1. CoNi2H4 (space group P4/mmm): r2SCAN meta-GGA site magnetic moment (max.) 1.32 μB, saturation magnetic polarisation J_s 0.00 T, spin polarization ratio at the Fermi energy (absolute value) 0.00 %, energy of the lowest non-ferromagnetic order relative to the ferromagnetic state -16.8 meV per magnetic atom
2. NiO2 (space group Pbcn): r2SCAN+U+rVV10 site magnetic moment (max.) 0.80 μB, saturation magnetic polarisation J_s 0.00 T, spin polarization ratio at the Fermi energy (absolute value) 100 %, energy of the lowest non-ferromagnetic order relative to the ferromagnetic state 77.8 meV per magnetic atom
3. CaMo3Tc3Ge6 (space group P6mm): r2SCAN meta-GGA (remark: the magnetic order is undecided) site magnetic moment (max.) 0.67 μB, saturation magnetic polarisation J_s 0.12 T, spin polarization ratio at the Fermi energy (absolute value) 11 %, energy of the lowest non-ferromagnetic order relative to the ferromagnetic state -0.1 meV per magnetic atom
4. 2H-CrS2 (space group P6_3/mmc): HSE06+D3 site magnetic moment (max.) 2.01 μB, saturation magnetic polarisation J_s 0.00 T
5. Ni2GeO4 (space group Fd-3m): r2SCAN+U+rVV10 site magnetic moment (max.) 1.70 μB, saturation magnetic polarisation J_s 0.00 T, energy of the lowest non-ferromagnetic order relative to the ferromagnetic state -3 meV per magnetic atom; vs measured: ordered moment = 2.2 μB (cubic, for Ni, 4.2 K)
6. ScZrTi (space group P-6m2): r2SCAN+rVV10 (remark: the magnetic order is undecided) site magnetic moment (max.) 0.42 μB, saturation magnetic polarisation J_s 0.00 T, spin polarization ratio at the Fermi energy (absolute value) 0.00 %, energy of the lowest non-ferromagnetic order relative to the ferromagnetic state -1 meV per magnetic atom
7. CuMoO2 (space group R-3m): r2SCAN+U site magnetic moment (max.) 1.78 μB, saturation magnetic polarisation J_s 0.00 T, energy of the lowest non-ferromagnetic order relative to the ferromagnetic state -34 meV per magnetic atom
8. Ba2FeSbO6 (space group Fm-3m): r2SCAN+U site magnetic moment (max.) 4.02 μB, saturation magnetic polarisation J_s 0.00 T, energy of the lowest non-ferromagnetic order relative to the ferromagnetic state -49 meV per magnetic atom